Computed values

Calculations on XA-type CoFe₂Si with DFT-LDA yield a mean density of states in a window of roughly ±0.2 eV centred on E_F of 0.602 states/eV per atom, an average Fermi velocity of 3.055 10⁵ m/s, a near-E_F spin polarization of 3.21 % and a maximum spin magnetic moment on a single atom of 2.450 μB.